Computed values

1. Al2AsP in Pmc21, (010) surface, 6.8 Å film: HSE06@PBE calculated bandgap energy 2.1 eV
2. monoclinic Hf2S6Zr in #12, two-dimensional (2D) nanosheet, 1 layer: vdW-DF-C09 calculated lowest direct bandgap 1.113 eV